Calculated properties

formula; symmetry; case; functional; remark; result
hafnium zirconium oxide (HfZrO₄); #7; nitrogen interstitial defect (Nᵢ), C1-symmetry defect of charge 0 at a 3-fold coordinated oxygen site, polar orthorhombic structure with alternating (001) layers of hafnium and zirconium; PBEsol at r²SCAN's lattice; -; bond length N-O (at the defect) 1.345 Å
monoclinic HfO2; P21/c; Ca on Hf's site next to N on O's site, charge +1, at a 3-fold site of O, C1 symmetry; PBEsol at r²SCAN's lattice; -; bond length N-O (at the defect) 1.268 Å
alpha-quartz SiO₂; -; complex of a nitrogen atom occupying an oxygen lattice site and a magnesium atom occupying a silicon lattice site (N_O–Mg_Si), C1-symmetric defect with net charge +1; RPBE at r²SCAN's lattice; -; bond length N-O (at the defect) 1.280 Å
indium gallium zinc oxide (InGaZnO₄); #10; complex of a nitrogen atom occupying an oxygen lattice site and an aluminum atom occupying a gallium lattice site (N_O–Al_Ga), row-ordered Ga/Zn, charge state +2, C1 symmetry (close to Cs); PBEsol at r²SCAN's lattice; the defect has a further local mode, which wasn't calculated; "bond length N-O (at the defect) 1.396 Å; mean distance from Al to 3 O neighbours (for the defect's Al) 1.789 Å"
bixbyite In₂O₃; -; nitrogen interstitial defect (Nᵢ), C1-symmetric defect with net charge 0; HSE06 at r²SCAN's lattice; -; bond length N-O (at the defect) 1.333 Å
monoclinic ZrO2; P21/c; interstitial N, charge -1, at a 3-fold site of O, C1 symmetry; RPBE at r²SCAN's lattice; the structure may be metastable in r2SCAN; bond length N-O (at the defect) 1.499 Å